DFT results

AM05 predicts that a neutral missing Te atom (VTe) (next to 3 La, 2 Sc and 1 Y) in La3Y2ScTe6 (space group C2/m) (36-atom cell) has a density of states within about 0.4 eV of the Fermi level of 0.711 states/eV per atom. DFT (r2SCAN) gives Zn substituting for Ga (ZnGa) (next to 1 P and 3 Sb) in InGa3P3Sb (space group P3m1) (1 in 12) (remark: doubtful: the moment doesn't fit the electron count, so bands are partly filled on this k-mesh) a net spin moment of the cell of 0.556 μB and a largest spin moment on one atom of 0.070 μB. HSE06+D3(BJ) gives Hf3VSe6Te2 (space group Pm) (remark: doubtful: it includes the strain energy of another functional's geometry) a formation energy of -1.19 eV/atom. OFR2 predicts that a Bi substitutional (BiW) in tungsten (1 in 32) has a density of states within about 0.4 eV of the Fermi level of 0.486 states/eV per atom. MACE-MPA-0 (machine-learned potential) predicts that BaTaNO2 (space group Imma) has a bulk modulus of 170 GPa. hybrid DFT (HSE06) gives a (100)-oriented surface of Tl2HgSiSe4 (space group I-42m) (11.9 Å film) a calculated smallest direct gap of 1.573 eV. hybrid DFT (HSE06) gives In substituting for Zn (InZn) (site 4 of 7) in ordered Cd0.125Zn0.875S (space group Pm) (1 in 14) a calculated widest gap near the Fermi level of 2.208 eV and a calculated gap between filled and empty levels of 0.000 eV. DFT (r2SCAN) gives Ca2MgPt7P3 (space group I-4m2) a lattice constant a of 4.030 Å and a lattice constant c of 26.90 Å. hybrid DFT (HSE06) predicts that ScZrCo2 (space group Fm-3m) has a volume of 16.6 Å³/atom. WC gives Ga2ScAlO6 (space group R3) a formation energy of -2.60 eV/atom. hybrid DFT (HSE06) gives the (010) surface of Pd2B (space group Pnnm) (12.7 Å film) a density of states within about 0.2 eV of the Fermi level of 0.234 states/eV per atom. DFT (r2SCAN) predicts that NiNbO4 (space group C2/m) has a density of states within about 0.4 eV of the Fermi level of 0.368 states/eV per atom.